Computed values

r²SCAN+rVV10 predicts that orthorhombic PdTl2Cl3F in Amm2, #38 has a hole effective mass in the heaviest direction of 0.66 m_e, a splitting between the top two valence bands at the VBM of 0.64 eV, a minimum CB to CB+1 separation ΔE_min around the CBM of 2.35 eV and a minimum splitting between the top two valence bands near the VBM of 0.55 eV.
r²SCAN+rVV10 predicts that monoclinic InBeF5 in C2/c, #15 has a hole effective mass in the heaviest direction of 11.82 m_e, a splitting between the top two valence bands at the VBM of 0.13 eV, a minimum CB to CB+1 separation ΔE_min around the CBM of 2.46 eV, a minimum splitting between the top two valence bands near the VBM of 0.04 eV, an absolute CBM offset between spin channels of 0.00 eV and an absolute VBM offset between spin channels of 0.00 eV.